r2SCAN+rVV10 gives a manganese substitutional on rhenium (Mn_Re) in a sheet of ReOF2 (1 in 8) (remark: doubtful) an E_vac − E_CBM of 7.12 eV.

PBEsol gives an aluminum substitutional on gallium (Al_Ga) (next to 6 Cd and 3 Gd) in GdCdGa (space group P31m, no. 157) (1 in 9) a DOS near EF (about ±0.4 eV) of 0.744 states/eV per atom, a spin polarisation of the electronic states near the Fermi level of -55.84 %, a total spin moment per cell of 63.36 μ_B and a maximum site-projected spin moment of 7.011 μ_B.

r²SCAN predicts that a slab model of the (010) surface of MoRuNi (about 8 Å thick (on the ordered crystal's own axes), with Co for the outermost Ni) has a DOS near EF (about ±0.2 eV) of 0.834 states/eV per atom, a spin polarisation of the electronic states near the Fermi level of -16.18 % and a maximum site-projected spin moment of 1.789 μ_B.

PET-OMat-S (machine-learned potential) predicts that a neutral selenium monovacancy (V_Se) (next to 1 Mg, 3 Pb and 2 Sn) in MgPb2SnSe4 (space group P-1, no. 2) (32-atom cell, from the pure elements) has an energy of formation of 2.23 eV.

PBEsol predicts that a CsHS(101) slab (space group I4/m, no. 87) (6.0 Å film) has an ionization energy of 4.45 eV.

HSE06 predicts that neutral antisite silver on the platinum sublattice (Ag_Pt) in PtAgF6 (space group R-3, no. 148) (32-atom cell) has a DOS near EF (about ±0.4 eV) of 0.247 states/eV per atom.

BEEF-vdW gives a NiIn2(010) slab (space group Fddd, no. 70) (9.4 Å film) (remark: doubtful: it includes the strain energy of another functional's geometry) a surface energy per unit area of 0.72 J/m2.

HSE06 gives a KTlI2(11-20) slab (space group R-3m, no. 166) (4.9 Å film) an ionization energy of 6.03 eV.

r2SCAN+rVV10 predicts that Mg2AgAlTe4 (space group I-42m, no. 121) has a theoretical largest energy gap near the Fermi level of 2.267 eV and a theoretical energy gap between occupied and unoccupied states of 2.267 eV.

MS0 gives a phosphorus substitutional on sulfur (P_S) in NbMoSSe3 (space group Pmm2, no. 25) (1 in 4) a DOS near EF (about ±0.4 eV) of 0.470 states/eV per atom.

HSE06 gives a ZrPtGe(010) slab (space group Pnma, no. 62) (7.9 Å film) a theoretical electronic band gap of 0.00 eV.

r²SCAN gives a Ba3MgAg2(110) slab (space group P4/mmm, no. 123) (11.4 Å film) an average nearest-neighbor distance of 3.403 Å, a distance between the top and bottom atomic planes of the slab of 9.133 Å and a minimum distance between any two atoms of 3.299 Å.